Computed values

Within DFT-r2SCAN, interfacial P in the Cu(111)/Ti-TiN(111) coincidence interface (Ti-terminated TiN) (area per solute 0.66 nm², supercell with 4:3 surface cells, rotation angle 30°, in-plane strains in TiN of -2.4% and -2.4%) (remark: not checked against measurements; an idealized interface, with no sites tried inside the TiN; the conductor would break within itself first) is found to have a free-surface segregation energy from a substitutional site in bulk Cu (negative if bound) (solute on the Cu fracture surface) of -1.01 eV.

Mg at the Σ9 (114)[1-10] symmetric tilt grain boundary in fcc Cu (one solute atom per 1.08 nm²) was studied in DFT-r2SCAN (remark: not checked against measurements), where its free-surface segregation energy from a substitutional site in bulk Cu (negative if bound) (solute left where the cleavage finds it) equals -0.63 eV.